Calculated properties

According to r²SCAN+U, KCaUBr6 (space group P-31c) has a spacing between the uppermost valence band and the next one of like spin of 0.00 eV and a magnitude of the VBM offset between spin channels of 2.47 eV.